an O vacancy in amorphous InGaZnO4 of low density (5.53 g/cm³), 168-atom sample no. 8 | DD-PBE0 + transition-state theory with r2SCAN prefactors (remark: a learned potential made the glass; not checked against measurements) | activation energy of the defect's diffusivity (charge +2, 100 to 400 °C): 1.22 eV | log10 of the diffusivity's Arrhenius prefactor in cm²/s (charge +2, 100 to 400 °C): -2.7